amorphous SiO2 surface bearing 4.1 OH groups per nm², reaction O-H* + MoO2Cl2 → O-MoO2Cl* + HCl at a full inhibitor layer of ethanol (bound by EtOH + OH* → C2H5O* + H2O; 3.4 per nm²), supercell area of 1.45 nm² by r2SCAN+rVV10 (remark: one patch of a glass that a learned potential made; the slab has a lower form) → reacting H···Cl separation at the transition state 1.44 angstrom, reacting Mo···O separation at the transition state 2.08 angstrom, reacting O···H separation at the transition state 1.38 angstrom, reacting Mo···Cl separation at the transition state 2.63 angstrom
amorphous Al2O3 with 7.2 OH per nm², reaction O-H* + HfCl4 → O-HfCl3* + HCl at a full inhibitor layer of bis(dimethylamino)dimethylsilane (bound by SiMe2(NMe2)2 + H* → SiC4H12N* + C2H7N; 1.8 per nm²), less one molecule per cell,, 1.11 nm² cell by r2SCAN+rVV10 (remark: one patch of a glass that a learned potential made; the slab has a lower form) → reacting H···Cl separation at the transition state 1.29 angstrom, reacting Hf···O separation at the transition state 2.10 angstrom, reacting oxygen–hydrogen distance at the transition state, shortest of 3 0.96 angstrom, reacting oxygen–hydrogen distance at the transition state, longest of 3 3.75 angstrom, reacting Hf···Cl separation at the transition state 3.07 angstrom